Calculated properties

[LDA] KHg₂AlS₄ (I222), neutral vacant K site, 32-atom host supercell, chemical potentials taken from the elemental phases (remark: doubtful: it includes the strain energy of another functional's geometry): E_form = 4.32 eV
[PBEsol] InSn₂ (I4/mmm): density of electronic states g(E) within roughly 0.2 eV on either side of the Fermi level = 0.520 states/eV per atom
[r2SCAN] BaZnAl₃ (100) (I4̄m2), 8.9 Å slab: density of electronic states g(E) within roughly 0.2 eV on either side of the Fermi level = 0.483 states/eV per atom
[LDA] WSe6ICl6 (P-1): density of electronic states g(E) within roughly 0.4 eV on either side of the Fermi level = 0.553 states/eV per atom
[r2SCAN] Nb₂Mo₃ (100) (C2/m), 6.5 Å slab: electron work function = 3.45 eV
[HSE06] PbO₂ (lead dioxide) (I4/m), (100) face, 11.2 Å slab: VBM depth below vacuum = 8.17 eV
[r2SCAN] Ni₄AuAgIn₆ (P2/m), neutral vacant Ni site (site 2 of 4), 36-atom host supercell, chemical potentials taken from the elemental phases: E_form = 0.86 eV
[OFR2] TiNb₁₅ (Pm3̄m), neutral vacant Nb site (site 3 of 4), 32 atoms per supercell: density of electronic states g(E) within roughly 0.4 eV on either side of the Fermi level = 1.261 states/eV per atom
[r2SCAN+SOC] In₃AlAs₂Sb₂ (Pmm2), Sn atom occupying an As lattice site (next to 4 In), on 1 of 8 sublattice sites (remark: doubtful: it includes the strain energy of another functional's geometry): energy of substitution = 1.35 eV
[HSE06] Cs2SnBr4I2 (I4/mmm), (100) surface, 11.9 Å film: VBM depth below vacuum = 6.99 eV
[r2SCAN] Ga₅Al₂PAs₆ (I4̄m2), Sn atom occupying an As lattice site (site 2 of 3), on 1 of 12 sublattice sites: unit-cell parameter a = 3.991 Å, lattice constant c = 40.19 Å, mean dopant–neighbour distance over the 4 closest atoms = 2.593 Å, change in average atomic volume = 1.915 %
[r2SCAN+rVV10] Y₃NiGa₃Si₂ (P31m), neutral vacant Y site, 27-atom host supercell, chemical potentials taken from the elemental phases: E_form = 3.31 eV
[PBEsol] Ga3Al4As6Sb (Imm2), neutral Ga-on-Al antisite (site 1 of 4), 28-atom cell, from the pure elements: E_form = 0.25 eV
[PET-MAD-S 1.6 (machine-learned potential)] Ag₂SbS₃ (010) (Imm2), 11.8 Å slab (remark: doubtful: the cells may differ in a second way, such as a distortion that only some of them made, so their differences needn't come from the stated change): surface energy σ = 0.25 J m-2
[PBEsol] Ta₄AlSi (100) (I422), 6.2 Å slab: density of electronic states g(E) within roughly 0.2 eV on either side of the Fermi level = 1.154 states/eV per atom
[MS1] In2Al6P5As3 (P3m1), neutral As-on-Al antisite (site 4 of 6), 64-atom cell, from the pure elements (remark: doubtful: it includes the strain energy of another functional's geometry): E_form = 2.71 eV